formula  system  theory  remark  result
bare monoclinic HfO2(-111)  C atom (bonded to 3 H and C; 1.9 Å above the adsorbate-free surface's top heavy atom; one of 2 alike) of intact adsorbed AlEt3, coverage 0.76 per nm²  PBEsol ΔSCF on r²SCAN+rVV10 geometries  not checked against measurements  core-level C 1s binding-energy shift (relative to C bonded to 3 H and C in gaseous AlEt3) -0.69 eV
hydroxylated α-Al2O3(0001), with 15.3 bridging OH per nm²  C atom (in C9H24HfN3; bonded to 3 H and C; one of 3 alike) of the adsorbed product of the step O-H* + Hf(NEtMe)4 → O-Hf(NEtMe)3* + HNEtMe, coverage 0.73 per nm²  HSE06 ΔSCF on r²SCAN+rVV10 geometries  not checked against measurements; the product may have lower forms  core-level C 1s binding-energy shift (relative to C bonded to 3 H and C in gaseous Hf(NEtMe)4) -1.44 eV